Computed values

According to revM11, CdInSbSe (space group R3m) (on the lattice of CdGaSbSe) has a calculated minimum direct energy gap of 4.645 eV. At the r2SCAN level, Ba2PbF6 (space group Immm) (+1.6% biaxial strain in the (010) plane, other dimensions held) shows a strain energy E_s of 4.359 meV atom⁻¹ and a ⟨σ_∥⟩ (tension positive) of 2.219 GPa. According to PBEsol, PdS2F (space group C2221) has a near-Fermi-level density of states (DOS, window half-width ≈ 0.2 eV) of 0.383 states/eV per atom, a Hill shear modulus of 25.71 GPa, a Young's modulus (Voigt–Reuss–Hill average) of 70.05 GPa, a ν_VRH of 0.362, a speed of sound (longitudinal, polycrystalline) of 4.922 km/s and an isotropic aggregate V_S of 2.287 km/s. According to r²SCAN+D3(BJ)-ATM, Li2ScGaSe4 (space group I-4) (remark: without LO-TO splitting) has a highest phonon wavenumber at q = 0 (without LO–TO splitting) of 342 cm-1.